Task: estimate the DFT-r2SCAN result for NbVO5 (#82).
Answer: ρ 3.71 g cm⁻³, ΔE vs. competing phases 42 meV/atom and E_coh per atom 6.29 eV/atom